{"formula": "ZrPd6Au", "sg": "#123", "xc": "DFT-r2SCAN", "D_calc [g cm⁻³]": 12.16, "energy relative to competing phases [meV atom⁻¹]": 6, "total density of states (TDOS) at E_F [per eV per atom]": 0.73}
{"formula": "SrAu2Al3", "sg": "C2/m", "xc": "DFT-r2SCAN", "D_calc [g cm⁻³]": 7.67, "energy relative to competing phases [meV atom⁻¹]": 25, "atomization energy per atom [eV atom⁻¹]": 3.84, "total density of states (TDOS) at E_F [per eV per atom]": 0.37}
{"formula": "YIr2In7", "sg": "#139", "xc": "r2SCAN+rVV10", "D_calc [g cm⁻³]": 9.52, "energy relative to competing phases [meV atom⁻¹]": 19, "atomization energy per atom [eV atom⁻¹]": 4.21, "total density of states (TDOS) at E_F [per eV per atom]": 0.47}
{"formula": "Ca2Pt6Ge", "sg": "#12", "xc": "DFT-r2SCAN", "D_calc [g cm⁻³]": 13.55, "energy relative to competing phases [meV atom⁻¹]": 18, "atomization energy per atom [eV atom⁻¹]": 5.48, "total density of states (TDOS) at E_F [per eV per atom]": 0.33}
{"formula": "NbMnB3", "sg": "#63", "case": "without spin polarization", "xc": "DFT-r2SCAN", "D_calc [g cm⁻³]": 6.83, "atomization energy per atom [eV atom⁻¹]": 6.18, "total density of states (TDOS) at E_F [per eV per atom]": 0.378}
{"formula": "ReBe8Sn3Si4P16", "sg": "#82", "xc": "DFT-r2SCAN", "D_calc [g cm⁻³]": 3.52, "energy relative to competing phases [meV atom⁻¹]": 91, "atomization energy per atom [eV atom⁻¹]": 4.06}
{"formula": "ordered Hg0.5Cd0.25Zn0.25S", "sg": "#82", "xc": "r2SCAN+rVV10", "D_calc [g cm⁻³]": 6.19, "energy relative to competing phases [meV atom⁻¹]": 28, "atomization energy per atom [eV atom⁻¹]": 2.63}
{"formula": "Rb2Bi3", "sg": "Immm", "xc": "r2SCAN+rVV10", "D_calc [g cm⁻³]": 6.46, "energy relative to competing phases [meV atom⁻¹]": 48, "atomization energy per atom [eV atom⁻¹]": 2.23, "total density of states (TDOS) at E_F [per eV per atom]": 0.30}
{"formula": "ZrNb2Al4", "sg": "#139", "xc": "DFT-r2SCAN", "D_calc [g cm⁻³]": 5.20, "energy relative to competing phases [meV atom⁻¹]": 22, "atomization energy per atom [eV atom⁻¹]": 5.17, "total density of states (TDOS) at E_F [per eV per atom]": 0.20}
{"formula": "TiV2Mo", "sg": "#71", "xc": "r2SCAN+rVV10", "D_calc [g cm⁻³]": 6.96, "energy relative to competing phases [meV atom⁻¹]": 39, "atomization energy per atom [eV atom⁻¹]": 5.24, "total density of states (TDOS) at E_F [per eV per atom]": 1.06}
{"formula": "Ag4Zn7BeIn4Te16", "sg": "I-4", "xc": "HSEsol", "D_calc [g cm⁻³]": 5.91, "energy relative to competing phases [meV atom⁻¹]": 15}
{"formula": "Nd2Au2Zn15", "sg": "#166", "xc": "DFT-r2SCAN", "D_calc [g cm⁻³]": 8.92, "energy relative to competing phases [meV atom⁻¹]": 7, "total density of states (TDOS) at E_F [per eV per atom]": 0.32}
{"formula": "Tl3Te2", "sg": "#164", "xc": "DFT-r2SCAN", "D_calc [g cm⁻³]": 7.83, "energy relative to competing phases [meV atom⁻¹]": 56, "atomization energy per atom [eV atom⁻¹]": 2.44, "total density of states (TDOS) at E_F [per eV per atom]": 0.46}
{"formula": "Mg16Co15Ge16As", "sg": "#121", "xc": "DFT-r2SCAN", "D_calc [g cm⁻³]": 5.59, "energy relative to competing phases [meV atom⁻¹]": 58, "atomization energy per atom [eV atom⁻¹]": 3.58, "total density of states (TDOS) at E_F [per eV per atom]": 0.39}
{"formula": "La4Ru", "sg": "#57", "xc": "DFT-r2SCAN", "D_calc [g cm⁻³]": 6.56, "energy relative to competing phases [meV atom⁻¹]": 72, "atomization energy per atom [eV atom⁻¹]": 4.58, "total density of states (TDOS) at E_F [per eV per atom]": 1.13}
{"formula": "NdBiOS2", "sg": "#129", "xc": "vdW-DF3-opt2", "D_calc [g cm⁻³]": 6.47, "energy relative to competing phases [meV atom⁻¹]": 24}
{"formula": "Ti3PtC", "sg": "#63", "xc": "DFT-r2SCAN", "D_calc [g cm⁻³]": 8.25, "energy relative to competing phases [meV atom⁻¹]": 34, "atomization energy per atom [eV atom⁻¹]": 6.37, "total density of states (TDOS) at E_F [per eV per atom]": 0.49}
{"formula": "GdGa3", "sg": "P63/mmc", "xc": "DFT-r2SCAN", "D_calc [g cm⁻³]": 7.81, "energy relative to competing phases [meV atom⁻¹]": -5, "atomization energy per atom [eV atom⁻¹]": 3.71, "total density of states (TDOS) at E_F [per eV per atom]": 0.23}
{"formula": "silicon monoselenide", "sg": "#51", "xc": "r2SCAN+rVV10", "D_calc [g cm⁻³]": 3.35, "energy relative to competing phases [meV atom⁻¹]": 68, "atomization energy per atom [eV atom⁻¹]": 4.07}
{"formula": "magnesium orthogermanate", "sg": "#91", "experimental value": "Mg2GeO4 (olivine, Pnma): density = 4.04 g/cm³", "xc": "r2SCAN+U", "D_calc [g cm⁻³]": 4.27}
{"formula": "Hf7Se", "sg": "#225", "xc": "DFT-r2SCAN", "D_calc [g cm⁻³]": 13.01, "energy relative to competing phases [meV atom⁻¹]": 311, "atomization energy per atom [eV atom⁻¹]": 5.92, "total density of states (TDOS) at E_F [per eV per atom]": 1.14}
{"formula": "Ni3P-type Ta3Ge", "experimental value": "density = 14.83 g/cm³ (Fe3P type, X-ray density, X-ray powder diffraction)", "xc": "DFT (LDA)", "D_calc [g cm⁻³]": 15.37, "energy relative to competing phases [meV atom⁻¹]": 21, "total density of states (TDOS) at E_F [per eV per atom]": 0.63}
{"formula": "In2AsP", "sg": "P-4m2", "xc": "DFT-r2SCAN", "D_calc [g cm⁻³]": 5.14, "energy relative to competing phases [meV atom⁻¹]": 6, "atomization energy per atom [eV atom⁻¹]": 3.14}
{"formula": "Rb2SnO2S", "sg": "#63", "xc": "r2SCAN+rVV10", "D_calc [g cm⁻³]": 4.45, "energy relative to competing phases [meV atom⁻¹]": -28, "atomization energy per atom [eV atom⁻¹]": 3.95}
{"formula": "TeSe4", "sg": "#9", "xc": "r2SCAN+rVV10", "D_calc [g cm⁻³]": 4.56, "energy relative to competing phases [meV atom⁻¹]": 116, "atomization energy per atom [eV atom⁻¹]": 2.54}
{"formula": "Ag2SnTe2Se", "sg": "Cmc21", "xc": "DFT-r2SCAN", "D_calc [g cm⁻³]": 5.85, "energy relative to competing phases [meV atom⁻¹]": 22, "atomization energy per atom [eV atom⁻¹]": 2.86}
{"formula": "Mg2CdSe3", "sg": "C2/m", "xc": "r2SCAN+rVV10", "D_calc [g cm⁻³]": 5.21, "energy relative to competing phases [meV atom⁻¹]": 35, "atomization energy per atom [eV atom⁻¹]": 3.37}
{"formula": "zircon-type dysprosium vanadate", "xc": "DFT-r2SCAN", "D_calc [g cm⁻³]": 5.79, "energy relative to competing phases [meV atom⁻¹]": -203}
{"formula": "Na2FeAlSi4O12", "sg": "C2", "xc": "r2SCAN+U", "D_calc [g cm⁻³]": 3.46, "energy relative to competing phases [meV atom⁻¹]": 1}
{"formula": "TaNi6Ga", "sg": "P4/mmm", "xc": "DFT-r2SCAN", "D_calc [g cm⁻³]": 10.87, "energy relative to competing phases [meV atom⁻¹]": -15, "atomization energy per atom [eV atom⁻¹]": 5.18, "total density of states (TDOS) at E_F [per eV per atom]": 0.16}
{"formula": "Ta4SiC2", "sg": "#63", "xc": "DFT-PBEsol", "D_calc [g cm⁻³]": 13.89, "energy relative to competing phases [meV atom⁻¹]": 59, "total density of states (TDOS) at E_F [per eV per atom]": 0.32}
{"formula": "Sc4SiSe3", "sg": "#139", "xc": "r2SCAN+rVV10", "D_calc [g cm⁻³]": 4.57, "energy relative to competing phases [meV atom⁻¹]": 2, "atomization energy per atom [eV atom⁻¹]": 5.37, "total density of states (TDOS) at E_F [per eV per atom]": 0.40}